When Al-site S in the Σ5 (210)/[001] symmetric tilt GB of NiAl with the CsCl structure (1.36 solute atoms/nm²) is calculated with r²SCAN + Landauer transport (remark: this method missed its lab check on pure metals' clean boundaries; may not be converged), the added area-specific resistance vs. the undoped boundary is -0.008 fΩ m², the areal resistance is 0.809 fΩ m², the electron reflection coefficient R (mean) is 45.1 % and the Landauer conductance divided by cross-sectional area is 0.5577 ×10¹⁵ S/m².

When outward transport of boron atoms at the CoSi2 (111) facet terminated by silicon (2.0 B atoms/nm², from the most stable subsurface site within 2.58 Å of the surface to the most stable surface site) is calculated with BEEF-vdW on rescaled rev-vdW-DF2 geometries (remark: not checked against measurements; the thin clean slab is slightly more stable with its upper planes slid; metastable, as a structure with a displaced host atom lies over 1 eV lower), the overall ΔE‡ (no ZPE correction) is 0.34 eV.